First-principles data

Calculations on a vacancy on the N sublattice in β-silicon nitride (space group P6_3/m) (charge +2, spin 1/2, on the N site with 3 Si at a mean 1.73 Å, about Cs symmetry, nucleus: Si with 3 N at 1.68 Å, 3.5 Å from the atom with the most spin) with PBEsol on HSE06 geometries (remark: this charge is never the stable one; the isotropic part lacks core polarization) yield an isotropic ²⁹Si hyperfine coupling a of -87.9 MHz and an axial ²⁹Si hyperfine coupling b (A∥ = a + 2b) of -12.2 MHz.

Calculations on the gas-phase DEA channel W(C6H6)(CO)3 + e⁻ → W(C6H6)(CO)2⁻ + CO with ωB97M-V//ωB97X-D3(BJ) (remark: not checked against measurements) yield a thermochemical threshold energy at 0 K of 1.12 eV.

Calculations on randomly placed Ru atoms on Ta sites in TaC (space group Fm-3m) (12.0 per 100 lattice sites, or 24% of the Ta sites) with r2SCAN on PBEsol geometries yield a rough share of the projected density of states at the Fermi level (on Ta) of 55 %, a rough share of the projected density of states at the Fermi level (on C) of 15 % and a rough share of the projected density of states at the Fermi level (on Ru) of 30 %.

With r2SCAN+rVV10, we obtain for a t-HfO2 (100) slab in vacuum (P42/nmc, 8 cation layers) (Miller indices referred to a 3.6 × 3.6 × 5.2 Å cell, 1 HF adsorbed per 37 Å² surface cell on each side) (remark: not checked against measurements; it may have no barrier to the lower form; sensitive to the arrangement of H; only metastable; the k-mesh can miss a band edge) an electron affinity (from the bulk band edge, mean of both faces) of 2.46 eV.

With DFT-r2SCAN, we obtain for an O atom (bonded to 3 Ga; 3.36 Å from the defect) at an O vacancy holding one H (charge -1; as H on metal; the missing O was bonded to 4 Ga; nearest metals Ga at 1.9 Å, Ga at 2.1 Å, Ga at 2.2 Å, Ga at 2.3 Å and Ga at 3.2 Å) in Ga2O3 in the amorphous phase (remark: such values missed their lab check; a learned potential made the glass; metals trap two of the electrons, and in HSE06 such forms are almost never as stable as charge +1) a quadrupole coupling C_Q of ¹⁷O of 5.62 MHz and a field-gradient asymmetry η of 0.34.

Calculations on an F atom (bonded to Al of the surface) of reacted XeF2 (split into Xe (with no bond to the surface) and 2 × F (on Al)) on amorphous Al2O3 with 7.2 OH groups/nm² (θ = 0.90 nm⁻²) with PBEsol ΔSCF on r2SCAN+rVV10 geometries (remark: its lab check passed, but had no case like this; one small patch, and a learned potential made the glass; the surface is metastable, as it has a lower form; other products may be lower) yield a core-level F 1s binding energy (from the vacuum level of the adsorbate-free surface, calibrated to one measured line) of 689.81 eV.

Calculations on gas-phase SbHBr2 fragmenting into SbBr2 and atomic hydrogen with CCSD(T)//ωB97X-D3(BJ) (remark: not checked against measurements) yield a bond dissociation energy at 0 K of 2.58 eV.

Calculations on the gas-phase reaction Nb(NH2)5 → Nb(NH2)4 + NH2 with ωB97M(2)//PBE0-D3(BJ) (remark: not checked against measurements) yield a bond dissociation enthalpy at 298 K of 281.9 kJ/mol.

Calculations on HfI4 adsorbed on a full inhibitor layer of butylphosphonic acid (bound by BuPO3H2 + OH* → PC4H10O3* + H2O; 3.4 per nm²), less one molecule per cell, on amorphous SiO2 with 4.1 OH/nm² (supercell area of 1.45 nm²) with r2SCAN+rVV10 (remark: one patch of a glass that a learned potential made; the slab has a lower form) yield a shortest distance from the molecule's Hf to an inhibitor's O of 2.09 Å, a height of the precursor's Hf above the undisturbed layer's top heavy atom of -2.5 Å and a net Bader charge of the adsorbed molecule of 0.01 e.

With transition-state theory on HSE06-D3(BJ)//r2SCAN+rVV10, we obtain for HfCl4 adsorbed on a full inhibitor layer of butanethiol (bound by BuSH + OH* → C4H9S* + H2O; 2.7 per nm²) on amorphous TiO2 with 4.1 OH/nm² (supercell area of 1.46 nm²) (remark: not checked against measurements; one patch of a glass that a learned potential made; with estimated vibrations) a Arrhenius activation energy of molecular desorption (250 °C) of 2.26 eV, a log10 of the rate constant of molecular desorption in s⁻¹ (150 °C) of -9.1, a log10 of the rate constant of molecular desorption in s⁻¹ (250 °C) of -3.9 and a log10 of the rate constant of molecular desorption in s⁻¹ (350 °C) of -0.5.

With RPBE ΔSCF on r2SCAN+rVV10 geometries, we obtain for a surface Ru atom (bonded to 6 Al and 4 Ru, and to 2 Cl and Mo of the adsorbate; 0.4 Å above the adsorbate-free surface's top heavy atom) beside intact adsorbed MoOCl4 on clean (110) surface of RuAl (θ = 1.00 nm⁻²) (remark: its lab check passed, but had no case like this; at best metastable, as a reacted form is lower) a core-level Ru 3d5/2 binding-energy shift (relative to the substrate's own line) of 0.50 eV.

With r2SCAN+rVV10, we obtain for the reaction Si-H + H2O → Si-OH + H2 of one molecule with one Si-H bond in amorphous hydrogenated silicon carbide (a-SiC:H) containing 42 at.% hydrogen (Si40C44H60 model) (at one 1.48 Å bond picked as typical, with the attacked Si bonded to H at 1.48, C at 1.85, C at 1.87 and C at 1.89 Å, and the leaving H to 1 Si, at the transition state) (remark: the glass is a bond-switching model) a Bader charge of the attacked Si of 2.83 e, a Bader charge of the leaving H of -0.64 e, a Bader charge of the molecule's O of -1.35 e and a Bader charge of the transferred H of 0.56 e.

With LAK on r2SCAN geometries, we obtain for an O atom (bonded to 3 Ga; to 2 In and 2 Ga without the defect; 2.94 Å from the defect) at interstitial H (charge +1; as a hydroxyl; nearest metals Ga at 2.3 Å, Ga at 2.5 Å, Zn at 2.7 Å, Ga at 3.3 Å and In at 3.3 Å) in amorphous InGaZnO_x (In/Ga/Zn molar ratio 2/1/2) (remark: such values missed their lab check; a learned potential made the glass; includes a lasting rearrangement of the glass) a quadrupole coupling C_Q of ¹⁷O of -2.29 MHz.

Calculations on Al(CH3)2Cp adsorbed on Al/Co-terminated CoAl(110) with rev-vdW-DF2 (remark: some starts fell apart, so it may be short-lived) yield a zero-point energy change on adsorption of -0.06 eV, a net Bader charge on the adsorbate of -0.84 e, a work function change on adsorption (one adsorbate per 0.91 nm²) of -1.05 eV and a highest harmonic wavenumber of the adsorbate of 3043 cm-1.

Calculations on Si in place of one Ir atom in the top plane of the Ir(100) surface with rev-vdW-DF2 (remark: this method missed its lab check on pure metals; the real surface reconstructs, unlike this one) yield a substitution energy (Si taken from solid Si, Ir returned to solid Ir) of -1.19 eV and a segregation energy (from the like site 3.8 Å deep, negative if this site is favored) of -1.06 eV.

Calculations on the third intermediate in the aqueous cleavage of the Si-N bond of Si(NH2)2F-N(SiH3)2 (a cluster model of silicon nitride) by water (3 further explicit waters, in pure water, associative path; at this point: adduct) with B3LYP-D4/C-PCM yield a Si-N distance (bond to the leaving group) of 1.741 Å, a Si-O distance (new bond) of 1.635 Å and an angle between the new bond and the bond to the leaving group of 118 degrees.

Calculations on H trapped at a vacancy in rhenium (space group P6_3/mmc) with DFT-r2SCAN (remark: not checked against measurements) yield a log10 of the vacancies per host atom needed to trap half of the H (100 °C) of -5.4, a log10 of the vacancies per host atom needed to trap half of the H (400 °C) of -3.0 and a log10 of the vacancies per host atom needed to trap half of the H (800 °C) of -1.9.

Calculations on an isolated pair of neutral N and As atoms (lowest electronic state found, relative to the separate atoms) with scalar-relativistic CCSD(T) (remark: not checked against measurements) yield an interaction energy (0.4 Å apart) of 921.1 eV, an interaction energy (0.5 Å apart) of 477.6 eV, an interaction energy (0.6 Å apart) of 270.0 eV, an interaction energy (0.7 Å apart) of 163.0 eV, an interaction energy (0.8 Å apart) of 100.0 eV and an interaction energy (0.9 Å apart) of 58.87 eV.

With ωB97X-D3(BJ), we obtain for the gas-phase protolysis Ru(EtCp)2 + HCl → Ru(EtCp)Cl + EtCpH (EtCpH: 1-ethylcyclopentadiene) a reaction entropy at 298 K and 1 bar of 74.9 J/(mol K) and a zero-point contribution to the reaction enthalpy of 6.3 kJ/mol.

With optB86b-vdW, we obtain for a MoSe2(bottom)/WSe2(middle)/MoSe2(top) trilayer in AbA CaC AcA registry (bottom-up stacking notation, uppercase anions, strained into a commensurate 1×1 cell) (remark: not checked against measurements) a valence band maximum relative to the vacuum above of -5.160 eV and a conduction band minimum relative to the vacuum above of -4.098 eV.

Calculations on Al(CH3CH(CH2)CH3)3Br/γ-TiAl(110) (Al-terminated) with rev-vdW-DF2 yield a net Bader charge on the adsorbate of -0.95 e, a work function change on adsorption (one adsorbate per 1.83 nm²) of 0.31 eV and a highest harmonic wavenumber of the adsorbate of 3002 cm-1.

With B2GP-PLYP-D3(BJ)//ωB97X-D3(BJ), we obtain for the gas-phase dissociative electron attachment e⁻ + InCl(NEt2) → In(NEt2) + Cl⁻ (remark: not checked against measurements) a thermochemical threshold energy at 0 K of -1.15 eV.

Calculations on a cluster of 2 Pt atoms on a WSe2 monolayer (most stable configuration found, no reaction with the surface) with HSE06+D3(BJ)//r2SCAN+rVV10 (remark: the same calculation in r2SCAN+rVV10 missed its lab check; the flat form isn't level) yield a binding energy per atom against isolated adatoms (positive if bound) of 0.13 eV, an energy to detach one atom as an isolated adatom of 0.27 eV and a binding energy per atom against free atoms (positive if bound) of 2.83 eV.

Calculations on a Co atom occupying a Cd lattice site in zinc-blende cadmium sulphide (space group F-43m) with r2SCAN with HSE06 band edges (remark: less sure for a partly filled d or f shell; this method missed its lab check) yield a transition level above valence band (+1/0) of 0.24 eV and a transition level below conduction band (+1/0) of 1.86 eV.